DFT results

| formula | symmetry | functional | result |
|---|---|---|---|
| magnesium platinum zinc silicide (Mg2Pt2ZnSi) | Ibam, #72 | DFT (r2SCAN) | states at the Fermi level per eV per atom of its element (Pt 5d) 0.18; states at the Fermi level per eV per atom of its element (Zn 3d) 0.007; states at the Fermi level per eV per atom of its element (Si 3p) 0.45 |
| SrLaIr4Ge4 | P4/mmm | DFT (r2SCAN) | states at the Fermi level per eV per atom of its element (Sr 4d) 0.41; states at the Fermi level per eV per atom of its element (La 5d) 0.86; states at the Fermi level per eV per atom of its element (La 4f) 0.078; states at the Fermi level per eV per atom of its element (Ir 5d) 0.30; states at the Fermi level per eV per atom of its element (Ge 4s) 0.032; states at the Fermi level per eV per atom of its element (Ge 4p) 0.19 |
| Ti-Pt-Cu compound TiPt3Cu2 | Cmmm, #65 | DFT (r2SCAN) | states at the Fermi level per eV per atom of its element (Ti 3d) 0.73; states at the Fermi level per eV per atom of its element (Pt 5d) 0.23; states at the Fermi level per eV per atom of its element (Cu 3d) 0.12 |
| LiMn3S4F2 | P-3m1 | r²SCAN+rVV10 | states at the Fermi level per eV per atom of its element (Mn 3d) 0.26; states at the Fermi level per eV per atom of its element (S 3p) 0.33; states at the Fermi level per eV per atom of its element (F 2p) 0.058 |